Simulation summary

Calculations on MoO3·H2O (space group P21) with r²SCAN+rVV10 yield a computed lowest direct bandgap of 2.39 eV. With HSE06 hybrid DFT, we obtain for Ba4Bi2O (space group I4/mmm) a computed lowest direct bandgap of 1.08 eV, a ρ of 6.24 g/cc and an E_hull (compound itself excluded from the hull) of 6 meV atom⁻¹.